{"formula": "Sc3NiCu2", "sg": "Cmmm", "case": "neutral Sc antisite on the Cu site, 24 atoms/cell", "xc": "DFT-r2SCAN", "DOS within ~0.4 eV of EF [states/eV per atom]": 0.741}
{"formula": "YNi4Ga6", "sg": "P-6m2", "case": "neutral Ni vacancy (8-fold site), 33 atoms/cell", "xc": "DFT-r2SCAN", "DOS within ~0.4 eV of EF [states/eV per atom]": 0.372}
{"formula": "ordered La4Ge2.5Sn0.5", "sg": "I-4", "case": "neutral Ge self-interstitial, 28 atoms/cell", "xc": "DFT-HSE06", "DOS within ~0.4 eV of EF [states/eV per atom]": 0.337}
{"formula": "ScIrGa2", "sg": "P21/m", "case": "Ti-for-Sc substitution, substituted fraction x = 1/8", "xc": "DFT-r2SCAN", "DOS within ~0.4 eV of EF [states/eV per atom]": 0.533}
{"formula": "Ti4GeN3", "sg": "P63/mmc", "case": "In-for-Ge substitution, In doping level: 16.7%", "xc": "DFT (LDA)", "DOS within ~0.4 eV of EF [states/eV per atom]": 0.434}
{"formula": "MoP", "sg": "P3m1", "case": "Ge substituting for Mo, 1 in 18", "xc": "DFT-r2SCAN", "DOS within ~0.4 eV of EF [states/eV per atom]": 0.412}
{"formula": "YRuGa", "sg": "P-6m2", "xc": "HSE03", "DOS within ~0.4 eV of EF [states/eV per atom]": 0.535}
{"formula": "Ru2BiO6", "sg": "P-31m", "case": "neutral Ru vacancy, 27 atoms/cell", "xc": "DFT (LDA)", "DOS within ~0.4 eV of EF [states/eV per atom]": 0.653}